1. cubic AlP: RPBE formation energy from the elements -0.63 eV per atom; vs measured: formation enthalpy = -166.5 kJ/mol (single crystal, 298 K)
2. tetragonal Ta2Al2Pb3BaO12 (space group I4mm, no. 107): PW91 (remark: doubtful: it includes the strain energy of another functional's geometry) formation energy from the elements -2.51 eV per atom
3. monoclinic Co2Rb4O5 (space group C2/c, no. 15): PBE+U formation energy from the elements -1.52 eV per atom
4. CsRbAu2 (space group Fm-3m): GGA-PBEsol formation energy from the elements -0.06 eV per atom
5. BaSnZr2O6 (space group Pmm2): SevenNet-0 (machine-learned potential) formation energy from the elements -2.85 eV per atom
6. Sn2BiTaO6 (space group Amm2): r2SCAN+rVV10 formation energy from the elements -1.83 eV per atom
7. tetragonal SnSrCs2Cl6 (space group P4/mmm, no. 123): GGA-PBEsol formation energy from the elements -1.90 eV per atom
8. trigonal NbTaN (space group P31m, no. 157): BLYP (remark: doubtful: it includes the strain energy of another functional's geometry) formation energy from the elements -0.83 eV per atom